1. monoclinic CoCu$_4$Li$_3$O$_8$ (C2/m, monoclinic): r²SCAN crystal density 5.38 g/cc, decomposition energy ΔE$_d$ (compound minus competing phases) 42 meV atom⁻¹, cohesive energy (E$_{coh}$) 4.21 eV per atom, DOS at E$_F$ 0.26 per eV per atom
2. cubic magnesium peroxide: r²SCAN cell volume per atom 9.4 A^3/atom
3. orthorhombic Bi$_4$O$_4$Se$_3$ (Amm2, orthorhombic): HSEsol magnetic moment per atom 0.00 μB/atom
4. CuBe2GaTe4 (I-4): HSE calculated E$_g$^dir 1.83 eV, calculated electronic band gap E$_g$ with SOC included 1.35 eV